Compound, Symmetry, Case, Method, Result
Nb₄CuGaC₂, P6̄m2, -, MACE-MPA-0 (machine-learned potential), lowest zone-center optical phonon frequency (negative if imaginary) 61.43 cm⁻¹
Zr₆Pb₂O, P4/mnc, "neutral oxygen self-interstitial (Oᵢ), 36-atom cell, from the pure elements", GGA-PBEsol, ΔEf -2.99 eV
Ti₂Si₃C₅, Imm2, -, r²SCAN, a 3.151 Å; lattice parameter b 16.32 Å; cell parameter along the c axis 4.430 Å
1T-VS2, P-3m1, "Fe substituting for V, 25% Fe", PBEsol+DMFT, maximum dynamically screened moment of a d shell in the paramagnetic state 0.278 μ_B; largest instantaneous d-shell moment m_inst 1.799 μ_B
Hf4Zr2CN5, C2/m, "As substituting for N (site 2 of 3), 1 in 15", DFT-LDA, D(E) averaged from about 0.4 eV below to about 0.4 eV above EF 0.286 states/eV per atom
Pd₃CuGa₂, Ibam, -, MACE-MPA-0 (machine-learned potential), E_f -0.49 eV atom⁻¹
Cd3HgS4, Pm-3m, -, HSE, theoretical band-gap energy 0.00 eV
tetragonal MoGe₂, -, "substitutional tin impurity at the germanium site (SnGe), 1 in 18", GGA-PBEsol, energy of substitution 0.82 eV